Formula & Space group & System & Theory & Remark & Result \\
\hline
(001) CuCl2 & - & reaction Cu* + 2 Cl* + CH3CN(g) → Cu vacancy + CuCl2(CH3CN)(g) at a top Cu atom (originally bonded to 4 Cl), 1.67 nm² cell & r2SCAN+rVV10 & not checked against measurements; a lower magnetic state may exist & overall reaction energy per atom removed 2.59 eV \\
transformation of HF plus Ge(OH)4 into H2O plus GeF(OH)3 under aqueous conditions & - & undissociated molecules at 1 mol/L in pure water, no explicit solvent & r2SCAN-D4/SMD//B3LYP-D4 & checked against only a few measurements; the continuum hydrates HF too weakly & Gibbs energy of reaction at 25 °C -23.5 kJ/mol \\
wurtzite AlN with 50% Sc on the cation sublattice, the Sc atoms filling neighboring basal planes in turn & - & stress-free, Al24Sc24N48 cell & hybrid DFT (HSE06) & this method missed its lab check & calculated band gap (counting any defect levels) 4.45 eV \\
surface decomposition of AlBr2I* to AlBr2* + I* on the Al termination of Al3Ta(110) & - & - & optB88-vdW//rev-vdW-DF2 & the same calculation in rev-vdW-DF2 missed its lab check & activation barrier from the adsorbed reactant 0.33 eV; energy of the transition state relative to the gas-phase reactant -2.15 eV \\
non-crystalline In–Ga–Zn oxide with [In]:[Ga]:[Zn] = 5:1:6 & - & H atom (of a hydroxyl; nearest O at 0.998 and 1.63 Å; its O has Zn at 2.15 Å (which has 5 O), Zn at 2.20 Å (5 O), In at 2.25 Å (5 O), In at 2.61 Å (6 O)) at interstitial H (charge -1; as a hydroxyl; nearest metals Zn at 2.3 Å, Zn at 2.3 Å, Zn at 2.5 Å, In at 2.6 Å and Ga at 2.7 Å) & DFT (r2SCAN) & such values missed their lab check, which had only other elements; a learned potential made the glass; it may ionize in a larger cell; metals trap two of the electrons, and in HSE06 such forms are almost never as stable as charge +1; includes a lasting rearrangement of the glass & quadrupole coupling C_Q of ²H 0.200 MHz; field-gradient asymmetry η 0.08 \\
Mg-doped layered hexagonal ZnO (16.7% of cation sites, layers held flat) & - & stress-free, one quasi-random Zn40Mg8O48 cell & DFT (PBEsol) & not checked against measurements & energy relative to the wurtzite phase 89.6 meV per formula unit \\
AlEt3 adsorbed on bare anatase TiO2(101) & - & coverage 0.86 per nm², intact & ωB97M-V//r2SCAN+rVV10 & not checked against measurements; counts from the monomer, though the vapour can be largely dimers; at best metastable, as a reacted form is lower in r2SCAN+rVV10 & adsorption energy (negative if bound) -1.95 eV \\
gas-phase C2H4⁺ formation via e⁻ + SiH2(C2H4) → SiH2 + C2H4⁺ + 2e⁻ & - & - & r2SCAN-D4//ωB97X-D3(BJ) & not checked against measurements & thermochemical threshold energy at 0 K 12.37 eV \\
a-InGaZnO4 obtained at a quenching rate of 270 K ps⁻¹ & - & In atom (bonded to 6 O; 3.59 Å from the defect) at interstitial H (charge -1; as H on metal; nearest metals Zn at 1.6 Å, In at 1.8 Å, Ga at 2.5 Å, Zn at 3.0 Å and In at 3.2 Å) & DFT (r2SCAN) & such values missed their lab check, which had only other elements; a learned potential made the glass; usually not the lowest form at this charge & quadrupole coupling C_Q of ¹¹⁵In -250 MHz; field-gradient asymmetry η 0.30 \\
gas-phase DEA channel RhCl(CO)3 + e⁻ → RhCl(CO)2⁻ + CO & - & - & B2GP-PLYP-D3(BJ)//ωB97X-D3(BJ) & not checked against measurements & thermochemical threshold energy at 0 K -1.05 eV \\
NH3 adsorbed on C49 TiSi2(021) with Si termination (a < c < b setting) & - & - & rev-vdW-DF2 & this method missed its lab check on binding energies & harmonic free energy of adsorption at 10 Pa (200 °C) 0.44 eV; harmonic free energy of adsorption at 10 Pa (300 °C) 0.67 eV; harmonic free energy of adsorption at 10 Pa (400 °C) 0.90 eV \\
O on N's site in a stack of amorphous ZrO2 between TiN(001) electrodes & - & 4.2 Å inside the electrode from interface 1, at a site bonded to 6 Ti, 8.6×10¹³ per cm² & LAK & one site in one model; not checked against measurements & formation energy at the electrode's Fermi level (against O2 molecules and N2 molecules) -1.80 eV \\
In2O3 (Ia-3) with F on 2.08% of the O sites (9.5×10²⁰ cm⁻³) & - & periodic array of neutral dopants, at the undoped r2SCAN lattice, no spin-orbit coupling & TASK on r2SCAN geometries & not checked against measurements & Fermi level above the conduction band edge 1.108 eV \\
Al2Cu & I4/mcm & Mn_Cu & RPBE on r2SCAN geometries & - & magnetic moment of Mn 2.21 μB \\
dissociation of gaseous SiCl2(NH2) into SiCl2 and NH2 & - & - & B2GP-PLYP-D3(BJ)//ωB97X-D3(BJ) & not checked against measurements & bond dissociation energy at 0 K 2.77 eV \\
H-covered 3C-SiC(001)-2×1 & - & band of the bend of SiH bonded to two C and Si (the lower in wavenumber of 2 such; one mode per cell) at the reacting site before the step CH3(g) + H* → CH4(g) (at a surface Si atom), 1.5 nm² cell & r2SCAN+rVV10 & not checked against measurements; less sure, as it couples to atoms that were held & infrared intensity (per cell, field normal to the surface) 0.0 km/mol \\